1. a-SiO<sub>2</sub> (normal density, bond-switching model), one Ne atom, at the TS, bottleneck of one cell, d(center–nearest atom) = 2.52 Å in the unperturbed host, guest–host d<sub>min</sub> = 2.59 Å for Ne···O: r²SCAN+rVV10 (remark: the glass is a bond-switching model) net Bader charge of the neon atom -0.02 e, displacement of the most displaced atom of the amorphous host 0.08 angstrom, strain energy of the glass network 0.02 eV
2. hydrogenated amorphous carbon (a-C:H) with 36% H (modelled as C96H54), one Ne atom, at one cell's lowest site, centred 2.38 Å from the nearest atom of the undisturbed glass, closest contact Ne to H 2.43 Å, at rest: r²SCAN+rVV10 (remark: the glass is a bond-switching model) net Bader charge of the neon atom -0.03 e, displacement of the most displaced atom of the amorphous host 0.07 angstrom, strain energy of the glass network 0.01 eV
3. amorphous silicon oxycarbide with 9% C and no H (modelled as Si42C10O64), one Ne atom, at one cell's bottleneck, in a ring of 6 Si, 1 C and 5 O atoms, centred 1.73 Å from the nearest atom of the undisturbed glass, closest contact Ne to O 2.27 Å, at the transition state: r²SCAN+rVV10 (remark: the glass is a bond-switching model) net Bader charge of the neon atom -0.04 e, displacement of the most displaced atom of the amorphous host 0.56 angstrom, strain energy of the glass network 0.45 eV
4. Si<sub>40</sub>C<sub>44</sub>H<sub>60</sub> model of a-SiC:H at 42 at% H, one Ne atom, lowest-energy interstitial site of one cell, centre 2.37 Å from the nearest pristine host atom, shortest contact with the host Ne···H 2.42 Å, static configuration: r²SCAN+rVV10 (remark: the glass is a bond-switching model) net Bader charge of the neon atom -0.03 e, displacement of the most displaced atom of the amorphous host 0.06 angstrom, strain energy of the glass network 0.01 eV
5. OSG network (SiCOH) of composition Si<sub>30</sub>C<sub>10</sub>O<sub>55</sub>H<sub>30</sub> with a third as many CH3 groups as silicon atoms, one Ne atom, at the TS, bottleneck of one cell, d(center–nearest atom) = 2.05 Å in the unperturbed host, guest–host d<sub>min</sub> = 2.22 Å for Ne···H: r²SCAN+rVV10 (remark: the glass is a bond-switching model) net Bader charge of the neon atom -0.02 e, displacement of the most displaced atom of the amorphous host 0.30 angstrom, strain energy of the glass network 0.02 eV